Calculated properties

- rhombohedral BaTiO₃, La on the Ba site, atoms exchanged with reservoirs of the pure elements: rev-vdW-DF2 with HSE06 band edges (remark: not checked against measurements) formation energy with Fermi level in mid gap -2.14 eV, most stable charge with Fermi level in mid gap 1 e